{"formula": "dicobalt hexacarbonyl tert-butylacetylene adsorbed on chlorinated rutile TiO2(110), with 2.6 terminal Cl and 2.6 bridging Cl per nm²", "case": "undissociated, 0.44 molecules/nm²", "xc": "r²SCAN+rVV10", "net charge of the adsorbed species by Bader partitioning [e]": 0.03, "change in vacuum level on adsorption [eV]": -0.67}
{"formula": "TiSi2O6 with an amorphous structure", "case": "reaction Si-O + NH3 → Si-NH2 + H-O of one molecule with one Si-O bond, at one 1.61 Å bond picked for a low product, with the attacked Si bonded to 4 O, and the leaving O to 1 Si and 1 Ti at an angle of 159° to the bond, in the product", "xc": "r²SCAN+rVV10", "remark": "a learned potential made the glass; other bonds change too", "distance of the departing oxygen atom from the attacked silicon atom [Å]": 3.39, "distance between the attacked Si and the N of the molecule [Å]": 1.74, "distance between the attacking molecule's nitrogen and the transferring hydrogen [Å]": 2.52, "distance d(O–H) between the leaving and transferred atoms [Å]": 0.98}